| formula | case | functional | remark | In-N bond length of the newly formed bond in the product [angstrom] |
|---|---|---|---|---|
| θ-TaN(0001), with a full layer of NH in the places of the next N | reaction N-H* + InMe3 → N-InMe2* + CH4 (first ligand exchange), 0.89 nm² cell | r2SCAN+rVV10 | its electronic state is in doubt | 2.08 |